First-principles data

Q: What does SOGGA give for a (100) slab of In4 Sb1 Te3 (I4/mmm) (12.3 Å film) (remark: doubtful: it includes the strain energy of another functional's geometry)?
A: The γ_surf is 0.35 J m⁻².

Q: What does r2SCAN+rVV10 give for a neutral Pd vacancy (site 3 of 5) in Cu1 Mn1 Pd14 (P4/mmm) (32-atom cell, from the pure elements)?
A: The defect formation enthalpy ΔHf is 1.61 eV.

Q: What does HISS give for a (010) slab of ordered Hg0.5Zn0.5S (Pna2_1) (11.9 Å film)?
A: The calculated band gap is 2.75 eV.

Q: What does DFT (PBEsol) give for a neutral Mg interstitial in MgInBi (F-43m) (24-atom cell, from the pure elements) (remark: doubtful)?
A: The defect formation enthalpy ΔHf is 0.11 eV.

Q: What does hybrid DFT (HSE06) give for a (001) slab of Hf1 N3 Y2 (I4/mmm) (14.1 Å film) (remark: doubtful: it includes the strain energy of another functional's geometry)?
A: The γ_surf is 0.99 J m⁻².

Q: What does hybrid DFT (HSE06) give for ordered Mg0.125Zn0.875O (R3m)?
A: The unit cell dimension a is 3.231 Å and the lattice constant c is 63.25 Å.

Task: estimate the SevenNet-l3i5 (machine-learned potential) result for Y substituting for Zr in Cu1 Ni1 Si2 Zr1 (I-4m2) (1 in 5).
Answer: energy of substitution -0.34 eV

Q: What does DFT (PBEsol) give for Sn substituting for As in As2 Na2 Ra1 (I4/mmm) (1 in 18)?
A: The energy of substitution is 0.81 eV.